Q: What does DFT-HSE06 give for N substituting for O next to C substituting for O in o-HfO2 in Pca2_1 (minimum-energy configuration at every charge state) (remark: not checked against measurements)?
A: The transition level above valence band (+1/0) is 3.51 eV, the pressure coefficient of the transition level's height above the valence band (+1/0) is -13 meV/GPa and the pressure coefficient of the transition level's depth below the conduction band (+1/0) is 22 meV/GPa.

Q: What does DFT-HSE06 give for Br on O's site in YAG (Y3Al5O12) in Ia-3d (remark: a lower state may be missing; a charge may not be stable; the carriers may be the host's own; the host's gap may be too narrow; this method missed its lab check)?
A: The transition level above valence band (0/-1) is 5.96 eV and the transition level below conduction band (0/-1) is 0.33 eV.

Task: estimate the DFT-HSE06 result for Sb on In's site in zinc-blende InP in F-43m (net spin 0 μB at charge +2 and 1 μB at charge +1).
Answer: transition level above valence band (+2/+1) 0.86 eV and transition level below conduction band (+2/+1) 0.49 eV

Task: estimate the DD-r²SCAN result for Ga on Al's site next to a vacancy of O in alpha-Al2O3 in R-3c (net spin 0 μB at charge +2 and 1 μB at charge +1, in a metastable form at charge +1) (remark: one charge is never the lowest (negative U)).
Answer: transition level above valence band (+2/+1) 4.53 eV and transition level below conduction band (+2/+1) 5.62 eV

Q: What does DFT-HSE06 give for Ca substituting for In in InAl3As4 (indium aluminum arsenide) in P-43m (ordered alloy) (remark: not converged with the cell's size; not checked against measurements)?
A: The transition level above valence band (0/-1) is 0.26 eV and the transition level below conduction band (0/-1) is 1.89 eV.

Q: What does DD-r²SCAN give for Li on Mg's site next to Ti on Mg's site in MgO in Fm-3m (in its lowest form at each charge) (remark: not checked against measurements)?
A: The transition level above valence band (+1/0) is 4.31 eV, the pressure coefficient of the transition level's height above the valence band (+1/0) is 6 meV/GPa and the pressure coefficient of the transition level's depth below the conduction band (+1/0) is 59 meV/GPa.

Task: estimate the DD-r²SCAN result for C substituting for Al in wurtzite AlN (N↑ − N↓ equivalent to 0 μB at q = -1 and 1 μB at q = -2, higher-lying local minimum at q = -1) (remark: it has rearranged away from the named sites; one charge is never the lowest (negative U)).
Answer: transition level above valence band (-1/-2) 5.37 eV and transition level below conduction band (-1/-2) 1.28 eV

Task: estimate the DD-r²SCAN result for Zn substituting for Ga next to Cl substituting for O in monoclinic Ga2O3 (minimum-energy configuration at every charge state) (remark: not checked against measurements).
Answer: transition level above valence band (+2/+1) 0.77 eV, pressure coefficient of the transition level's height above the valence band (+2/+1) 6 meV/GPa and pressure coefficient of the transition level's depth below the conduction band (+2/+1) 39 meV/GPa

Q: What does G₀W₀@r²SCAN + r²SCAN relaxation energies give for Au on Ta's site in Ta3N5 in Cmcm (on the 8f site with 6 N neighbours at a mean 2.09 Å) (remark: spin-orbit coupling matters here, and is left out; less sure for a partly filled d or f shell; not converged with the cell's size; not checked against measurements)?
A: The transition level above valence band (0/-2) is 1.09 eV and the transition level above valence band (-2/-4) is 1.35 eV.

Q: What does DFT-HSE06 give for W substituting for Ga in Ga3AlP4 (gallium aluminum phosphide) in P-43m (ordered alloy) (remark: spin-orbit coupling matters here, and is left out; less sure for a partly filled d or f shell)?
A: The transition level above valence band (+1/0) is 1.17 eV, the transition level below conduction band (+1/0) is 1.12 eV, the transition level above valence band (0/-1) is 1.83 eV and the transition level below conduction band (0/-1) is 0.46 eV.

Q: What does DFT-r2SCAN give for an additional iron atom in the amorphous HfO2 matrix (averaged over cells with only the lowest-energy site of each counted) (remark: not checked against measurements; a learned potential made the glass; charge or spin leaves the guest in some cells)?
A: The transition level above valence band (+1/0) is 3.48 eV and the transition level above valence band (0/-1) is 3.86 eV.

Q: What does G₀W₀@r²SCAN + r²SCAN+rVV10 relaxation energies give for Ta at an interstitial site in BiSbTe3 in P2/m (ordered alloy) (remark: an unsure finite-size correction; a lower state may be missing; spin-orbit coupling matters here, and is left out; less sure for a partly filled d or f shell; a charge may not be stable; not converged with the cell's size; not checked against measurements)?
A: The transition level above valence band (+5/+3) is 0.14 eV and the transition level above valence band (+3/+2) is 0.38 eV.

Q: What does DFT-HSE06 give for Li on Al's site in Al4Sb3As in P-43m (an ordered alloy) (remark: spin-orbit coupling matters here, and is left out)?
A: The transition level above valence band (-1/-2) is 0.49 eV and the transition level below conduction band (-1/-2) is 0.94 eV.

Task: estimate the r²SCAN+rVV10 result for 2O_Te (adjacent sites, opposite Te planes) in freestanding 1L 2H-MoTe2 (remark: such values missed their lab check).
Answer: transition level above valence band (0/-1) 1.25 eV, transition level below conduction band (0/-1) -0.07 eV and transition level relative to the vacuum level (0/-1) -3.83 eV

Task: estimate the DFT-r2SCAN result for a N vacancy next to S substituting for N in wurtzite GaN (minimum-energy configuration at every charge state) (remark: its two charges lie on unlike sites or axes; not checked against measurements).
Answer: transition level above valence band (+1/0) 2.00 eV, pressure coefficient of the transition level's height above the valence band (+1/0) -1 meV/GPa and pressure coefficient of the transition level's depth below the conduction band (+1/0) 37 meV/GPa

Q: What does r²SCAN+rVV10 with HSE06 band edges give for interstitial N in 1T-HfS2 in P-3m1 (remark: a lower state may be missing; a charge may not be stable)?
A: The transition level above valence band (+1/0) is 0.21 eV, the transition level below conduction band (+1/0) is 1.64 eV, the transition level above valence band (0/-1) is 0.38 eV and the transition level below conduction band (0/-1) is 1.47 eV.

Q: What does HSE06 on r²SCAN geometries give for an additional ruthenium atom in the amorphous Sc2O3 matrix (averaged over cells with only the lowest-energy site of each counted) (remark: not checked against measurements; a learned potential made the glass)?
A: The transition level above valence band (+4/+3) is 1.80 eV, the transition level above valence band (+3/+2) is 2.60 eV, the transition level above valence band (+2/+1) is 3.12 eV, the transition level above valence band (+1/0) is 3.64 eV and the transition level above valence band (0/-1) is 4.35 eV.

Task: estimate the DFT-HSE06 result for substitutional S next to substitutional Ge in diamond cubic Si in Fd-3m (spin magnetic moments of 0 and 1 μB in charge states +2 and +1, respectively).
Answer: transition level above valence band (+2/+1) 0.51 eV and transition level below conduction band (+2/+1) 0.63 eV

Task: estimate the DFT-HSE06 result for Zr on Ba's site in rhombohedral BaTiO3 in R3m (remark: not converged with the cell's size; less sure for a partly filled d or f shell; the host's gap is unsure).
Answer: transition level above valence band (+2/+1) 3.50 eV and transition level below conduction band (+2/+1) 0.66 eV

Q: What does DFT-HSE06 give for H at an interstitial site next to N substituting for O in bixbyite In2O3 (N↑ − N↓ equivalent to 0 μB at q = +2 and 1 μB at q = +1, higher-lying local minimum at q = +2) (remark: one charge is never the lowest (negative U))?
A: The transition level above valence band (+2/+1) is 1.17 eV and the transition level below conduction band (+2/+1) is 1.43 eV.

Q: What does DFT-HSE06 give for an O vacancy next to F substituting for O in wurtzite BeO in P6_3mc (minimum-energy configuration at every charge state) (remark: its two charges lie on unlike sites or axes; not checked against measurements)?
A: The transition level above valence band (0/-1) is 7.38 eV, the pressure coefficient of the transition level's height above the valence band (0/-1) is 17 meV/GPa and the pressure coefficient of the transition level's depth below the conduction band (0/-1) is 33 meV/GPa.

Q: What does HISS give for Sn on Ga's site next to a vacancy of In in InGaZnO4 in P2/m (with its cations ordered, on the In site with 6 O neighbours at a mean 2.19 Å, net spin 2 μB at charge 0 and 1 μB at charge -1) (remark: one charge is never the lowest (negative U); the same atoms are lower as another defect; this method missed its lab check)?
A: The transition level above valence band (0/-1) is 1.61 eV and the transition level below conduction band (0/-1) is 2.43 eV.

Task: estimate the DFT-r2SCAN result for interstitial Zr in monoclinic ZrO2 in P21/c (net spin 1 μB at charge +1 and 0 μB at charge 0) (remark: this method missed its lab check).
Answer: transition level above valence band (+1/0) 3.69 eV and transition level below conduction band (+1/0) 0.46 eV

Task: estimate the r²SCAN+rVV10 with HSE06 band edges result for Ti at an interstitial site in stibnite S3Sb2 (remark: a lower state may be missing; less sure for a partly filled d or f shell).
Answer: transition level above valence band (+4/+3) 0.99 eV and transition level below conduction band (+4/+3) 0.84 eV

Q: What does DD-r²SCAN give for Co on Ti's site in rutile TiO2 in P42/mnm (net spin 3 μB at charge +2 and 2 μB at charge +1) (remark: the same atoms are lower as another defect; one charge is never the lowest (negative U); depends on the cell's size; the host itself traps this carrier about as well)?
A: The transition level above valence band (+2/+1) is 0.63 eV and the transition level below conduction band (+2/+1) is 2.84 eV.

Task: estimate the DFT-HSE06 result for Mn substituting for Zn in MgZnO2 (magnesium zinc oxide) in Pmc2_1 (ordered alloy) (remark: less sure for a partly filled d or f shell; the host's gap may be too narrow; this method missed its lab check).
Answer: transition level above valence band (+2/+1) 0.43 eV, transition level below conduction band (+2/+1) 3.43 eV, transition level above valence band (+1/0) 1.61 eV and transition level below conduction band (+1/0) 2.25 eV

Q: What does DFT-HSE06 give for Pt at an interstitial site in cubic AsB (remark: a lower state may be missing; spin-orbit coupling matters here, and is left out; less sure for a partly filled d or f shell; this method missed its lab check)?
A: The transition level above valence band (+1/0) is 0.24 eV and the transition level below conduction band (+1/0) is 1.59 eV.

Task: estimate the DFT-r2SCAN result for Si on the N site next to Si on the N site in β-N4Si3 (minimum-energy configuration at every charge state) (remark: its two charges lie on unlike sites or axes; not checked against measurements).
Answer: transition level above valence band (0/-2) 4.30 eV, pressure coefficient of the transition level's height above the valence band (0/-2) -30 meV/GPa and pressure coefficient of the transition level's depth below the conduction band (0/-2) 44 meV/GPa

Task: estimate the r²SCAN with HSE06 band edges result for Ta at an interstitial site in MgZn3Se4 (magnesium zinc selenide) in P-43m (ordered alloy) (remark: a lower state may be missing; spin-orbit coupling matters here, and is left out; less sure for a partly filled d or f shell; a charge may not be stable; an unsure finite-size correction; the host's gap may be too narrow).
Answer: transition level above valence band (+5/+4) 0.01 eV, transition level below conduction band (+5/+4) 2.63 eV, transition level above valence band (+4/+3) 0.05 eV and transition level below conduction band (+4/+3) 2.59 eV

Q: What does G₀W₀@r²SCAN + r²SCAN relaxation energies give for Ge substituting for Se in zinc-blende SeZn (remark: a charge may not be stable; an unsure finite-size correction; may be too deep; the host's gap may be too narrow; not converged with the cell's size; not checked against measurements)?
A: The transition level above valence band (+4/+2) is 0.24 eV.

Q: What does DFT-HSE06 give for Os substituting for Sn in rutile O2Sn in P4_2/mnm (N↑ − N↓ equivalent to 2 μB at q = +2 and 3 μB at q = +1, higher-lying local minimum at q = +2)?
A: The transition level above valence band (+2/+1) is 0.79 eV and the transition level below conduction band (+2/+1) is 2.07 eV.

Q: What does DFT-r2SCAN give for a C self-interstitial next to substitutional As in C in Fd-3m (minimum-energy configuration at every charge state) (remark: the spin is unsure)?
A: The transition level above valence band (+1/0) is 0.91 eV, the pressure coefficient of the transition level's height above the valence band (+1/0) is -2 meV/GPa and the pressure coefficient of the transition level's depth below the conduction band (+1/0) is 7 meV/GPa.